- In3Ga2Al3P8 in Pm, Tl substituting for In (site 2 of 3), 16.7% Tl: DD-r2SCANH calculated largest gap near E_F 2.072 eV, calculated energy gap between occupied and unoccupied states 2.072 eV
- Y3PdZn3Si2 in #189, (10-10)-oriented surface, 5.9 Å slab: DFT (PBEsol) specific surface energy 1.61 J/m2